When Zr2TaC2 (C2/c, no. 15) is calculated with r2SCAN, the bulk modulus B is 190 GPa.
When Li2TlGaSe4 (I-42m) is calculated with PET-MAD-S 1.6 (machine-learned potential), the bulk modulus B is 37 GPa.
When C7H7BrO4 (P-1, no. 2) is calculated with rVV10, the bulk modulus B is 15 GPa.
We ran PBEsol on MnV5Cr2 (I4/mmm, no. 139) and found that its bulk modulus B is 233 GPa.
When MnNi5Al (P4/mmm, no. 123) is calculated with PET-OMat-S (machine-learned potential) (remark: not the ground state), the bulk modulus B is 139 GPa.
We ran MACE-MPA-0 (machine-learned potential) on AgAu3Bi4O8 (R-3m, no. 166) and found that its bulk modulus B is 78 GPa.
When YPt2NiGa4 (R-3m, no. 166) is calculated with PBEsol, the bulk modulus B is 128 GPa.
When SrGe2Te3 (P-3m1, no. 164) is calculated with PET-OMat-S (machine-learned potential), the bulk modulus B is 43 GPa.
When Ir2Co2NiAl5 (C2/m, no. 12) is calculated with PET-OMat-S (machine-learned potential), the bulk modulus B is 186 GPa.
We ran PET-OMat-S (machine-learned potential) on RuCu2Al3 (P-3m1) and found that its bulk modulus B is 144 GPa.
When Ca2Ir4ZnSi3 (P-4m2, no. 115) is calculated with PET-OMAD-S (machine-learned potential), the bulk modulus B is 155 GPa.
We ran PBEsol on VAu2 (Immm) (remark: not the ground state) and found that its bulk modulus B is 171 GPa.
When Mg2Fe3In (R-3m, no. 166) is calculated with LDA, the bulk modulus B is 104 GPa.
We ran PET-OMat-S (machine-learned potential) on Ta2AgO6 (P-1) and found that its bulk modulus B is 96 GPa.
When Cu2HgSiS4 (I-42m, no. 121) is calculated with PBEsol, the bulk modulus B is 85 GPa.
When Mg2BeCd3Te6 (P3m1) is calculated with PET-OMat-S (machine-learned potential), the bulk modulus B is 37 GPa.